crystal & system & theory & remark & Co 2p3/2 core-electron binding energy (CEBE) from E$_{F}$ on a scale anchored to one measured line [eV] \\
\hline
bare Co(0001) & surface Co atom (bonded to 9 Co, and to 2 C of the adsorbate; 0.1 Å above the adsorbate-free surface's top heavy atom; one of 2 alike) beside reacted thiophene (rearranged), coverage 1.19 per nm² & r2SCAN ΔSCF on r2SCAN+rVV10 geometries & its lab check passed, but had no case like this; its calibration, in a metal, may not carry over; other products may be lower; about the mean of a spin-split line & 778.41 \\
adsorbate-free (111) surface of CoSi$_{2}$ with Si/Co/Si as its top three atomic layers & Co atom (in C4CoO4; bonded to 4 C, and to Si of the surface; Co-C 1.75 to 2.02 Å, Co-surface Si 2.28 Å) of reacted Co2(CO)8 (split into 2 × C4CoO4 (on Co and Si)), areal coverage of 0.91 per square nanometer & PBEsol ΔSCF on r2SCAN+rVV10 geometries & its lab check passed, but had no case like this; its calibration, in a metal, may not carry over; other products may be lower; less sure for a transition metal in a compound & 779.70 \\